Computed values

RPBE//rev-vdW-DF2 predicts that the reaction Mo(PhEt)2* → Mo(cyclo[C(CHCH3)CHCHCHCHCH])(PhEt)* + H* on Mo(110) precovered with 1.1 PhEt per nm² (1.75 nm² cell, PhEt: ethylbenzene) has an energy of the transition state less that on the clean surface, both relative to the gas of 0.74 eV.
r2SCAN+rVV10//rev-vdW-DF2 gives the reaction Ti(cyclo[CCHCHCHCH])* → Ti* + cyclo[CCHCHCHCH]* on Si-terminated C54-TiSi2(111) precovered with 2.2 Ti(Cp) per nm² (A = 1.82 nm²) (remark: the same calculation in rev-vdW-DF2 missed its lab check on clean surfaces' barriers; only an estimate, as no saddle converged; the clean surface's cell may differ in width) an energy of the transition state less that on the clean surface, both relative to the gas of 0.29 eV.
RPBE//rev-vdW-DF2 gives the reaction RhCp(CO)2* → Rh(CO)2* + (Cp)* on Rh(111) precovered with 5.7 NH per nm² (A = 1.57 nm²) (remark: the barrier may be too high, as the path starts above the reactants' lowest state; DFT didn't follow the whole path; the clean surface's value is doubtful; it binds differently on the clean surface) an energy of the transition state less that on the clean surface, both relative to the gas of 1.49 eV.
RPBE//rev-vdW-DF2 predicts that the reaction Ru(Me-amd)2(CO)2* → Ru(Me-amd)(CO)2* + Me-amd* on Ru(0001) precovered with 10.1 H per nm² (1.59 nm² cell, Me-amd: N,N'-dimethylacetamidinate) (remark: the search may have missed a lower arrangement of the layer; DFT didn't follow the whole path; the clean surface's value is doubtful) has an energy of the transition state less that on the clean surface, both relative to the gas of 0.84 eV.
optB88-vdW//rev-vdW-DF2 predicts that the reaction Ti(CH3)2Cp2* → Ti(cyclo[CCHCHCHCH])(CH3)2(Cp)* + H* on Al-terminated Al3Ti(110) precovered with 2.7 CH3CH(CH2)CH3 per nm² (A = 1.87 nm²) (remark: the same calculation in rev-vdW-DF2 missed its lab check on clean surfaces' barriers; the barrier may be too high, as the path starts above the reactants' lowest state; the clean surface's value is doubtful) has an energy of the transition state less that on the clean surface, both relative to the gas of 0.03 eV.
r2SCAN+rVV10//rev-vdW-DF2 gives Ni(CO)4* → Ni(CO)3* + CO* on the Al/Ni-terminated NiAl(110) surface with 12.8 preadsorbed Al atoms/nm² (A = 0.94 nm²) (remark: the same calculation in rev-vdW-DF2 missed its lab check on clean surfaces' barriers; the saddle has no imaginary mode on a rigid slab; the surface itself rearranges; it binds differently on the clean surface) an energy of the transition state less that on the clean surface, both relative to the gas of 0.43 eV.
r2SCAN+rVV10//rev-vdW-DF2 predicts that the reaction Ir(MeCp)(chd)* → Ir(chd)* + (MeCp)* on Ir(111) precovered with 5.0 O per nm² (1.61 nm² cell, chd: 1,3-cyclohexadiene) (remark: the same calculation in rev-vdW-DF2 missed its lab check on clean surfaces' barriers; the barrier may be too high, as the path starts above the reactants' lowest state; the clean surface's value is doubtful; DFT didn't follow the whole path; it binds differently on the clean surface) has an energy of the transition state less that on the clean surface, both relative to the gas of 0.39 eV.
r2SCAN+rVV10//rev-vdW-DF2 gives the reaction Ni(CH2CHCH2)(Cp)* → Ni(CH2CHCH2)* + (Cp)* on Ni/Si-terminated NiSi(111) precovered with 2.6 Si per nm² (A = 1.16 nm²) (remark: the same calculation in rev-vdW-DF2 missed its lab check on clean surfaces' barriers; the clean surface was searched harder than the layer; DFT didn't follow the whole path; the clean surface's value is doubtful; it binds differently on the clean surface) an energy of the transition state less that on the clean surface, both relative to the gas of 0.85 eV.
rev-vdW-DF2 predicts that the reaction AlH(CH3)2* → Al(CH3)2* + H* on Al/Sc-terminated Al3Sc(111) precovered with 16.4 Al per nm² (1.16 nm² cell) (remark: this method missed its lab check on clean surfaces' barriers; the barrier may be too high, as the path starts above the reactants' lowest state; counts from the reactant's rearranged layer; the clean surface was searched harder than the layer) has an energy of the transition state less that on the clean surface, both relative to the gas of 0.54 eV.
RPBE//rev-vdW-DF2 predicts that the reaction Cu(hfac)(vtms)* → Cu(vtms)* + hfac* on Al-terminated θ-CuAl2(001) precovered with 21.9 Cu per nm² (1.83 nm² cell, hfac: hexafluoroacetylacetonate, vtms: vinyltrimethylsilane, SiC5H12) (remark: the saddle has no imaginary mode on a rigid slab; the surface itself rearranges; counts from the reactant's rearranged layer; the layer is metastable; it binds differently on the clean surface; the top lies below the separated reactants or products) has an energy of the transition state less that on the clean surface, both relative to the gas of 1.34 eV.